First-principles data

- bare W(110), Se atom (bonded to 4 W of the surface) of reacted H2Se (split into Se (on W) and 2 × H (on W)), coverage 0.88 per nm²: RPBE ΔSCF on r²SCAN+rVV10 geometries (remark: its lab check passed, but had no case like this; its calibration, in a metal, may not carry over; other products may be lower) Se 3d5/2 core-level binding energy (CLBE, Fermi-level reference, aligned to one measured peak) 54.30 eV
- clean Mo(110) surface, Se atom (bonded to 2 H, and to 2 Mo of the surface) of intact adsorbed H2Se, coverage 0.89 per nm²: r²SCAN ΔSCF on r²SCAN+rVV10 geometries (remark: its lab check passed, but had no case like this; its calibration, in a metal, may not carry over; at best metastable, as a reacted form is lower) Se 3d5/2 core-level binding energy (CLBE, Fermi-level reference, aligned to one measured peak) 56.24 eV
- hydroxylated monoclinic ZrO2(-111), with 4.5 bridging OH per nm², Se atom (in HSe; bonded to H, and to Zr of the surface; accepting 2 H bonds from O) of reacted H2Se (split into HSe (on Zr) and H (on O)), coverage 0.75 per nm²: PBEsol ΔSCF on r²SCAN+rVV10 geometries (remark: its lab check passed, but had no case like this; its calibration, in a metal, may not carry over; other products may be lower) Se 3d5/2 core-level binding energy (CLBE, from the surface's pre-adsorption vacuum level, aligned to one measured peak) 58.67 eV